Task: estimate the r²SCAN result for a (001)-oriented Ga2 La1 Ni1 surface (Cmmm, no. 65) (top layer half a plane of La₂Ga, then Ni₂Ga₃).
Answer: direction-averaged surface stress (tensile positive) 1.2 N/m

Task: estimate the HSE result for a (101̄1)-oriented 57R-SiC surface (top layer SiC, then SiC, SiC and Si₂C₂, from the bulk band edges).
Answer: CBM depth below vacuum 3.45 eV
Measurements on SiC (4H, P63mc) find an electron affinity of 3.6 eV.

Q: What does r2SCAN+rVV10 give for the (01-15) surface of Rb3Au3Sb2 (R-3m) (ending in half a plane of Au over Sb, from the bulk band edges)?
A: The CBM depth below vacuum is 2.31 eV.

Q: What does r²SCAN give for the (100) surface of V2CrGe (P42/mmc) (ending in V over V2Ge)?
A: The workfunction is 3.61 eV.

Task: estimate the r²SCAN result for a (101̄2)-oriented ordered Ba₀.₅Sr₀.₅PdP surface (P3̄m1, no. 164) (top layer P, then Pd).
Answer: displacement of surface phosphorus atoms away from the middle of the slab -0.26 Å

Task: estimate the r²SCAN result for a (112)-oriented Al4 Ge1 Ir1 surface (I4₁/amd, no. 141) (top layer Al, then Al and IrGe).
Answer: displacement of surface aluminum atoms away from the middle of the slab -0.20 Å

Q: What does r2SCAN+rVV10 give for PrTe2Se (Cmcm) (remark: 4f levels left out)?
A: The calculated bandgap energy is 0.00 eV.

Task: estimate the r2SCAN+rVV10 result for a random mixed crystal of Ca₄Bi₁.₄₆₇As₀.₅₃₃O (I4/mmm, no. 139).
Answer: V/N 25.2 A^3/atom